First-principles data

6H hexagonal perovskite Ba<sub>3</sub>O<sub>9</sub>SrTa<sub>2</sub> by optPBE-vdW → computed band-gap energy 4.1 eV
platinum silicide Pt<sub>5</sub>Si<sub>2</sub> in C2/c by MACE-MPA-0 (machine-learned potential) → mean atomic volume 15 Å3/atom
cobalt titanium sulfide CoTi<sub>2</sub>S<sub>4</sub> in C2/m by optB88-vdW (remark: doubtful: it includes the strain energy of another functional's geometry) → ΔH<sub>f</sub> -1.3 eV/atom
GeGaPSe in P3m1 by rev-vdW-DF2 → ΔH<sub>f</sub> -0.3 eV/atom